Computed values

Calculations on MnCrI4 [No. 13] with r²SCAN+U yield an energy of formation of -0.7 eV/atom.
Calculations on Hg2TeS [No. 154] with r²SCAN with spin-orbit coupling yield a Rashba coefficient of the conduction edge in r2SCAN of 0.16 eV Å, a share of the conduction edge's spins on one axis in r2SCAN of 48 %, an overall share of the conduction edge's spins on one axis in r2SCAN of 46 % and a valley splitting of the valence edge in r2SCAN of 0.000 meV.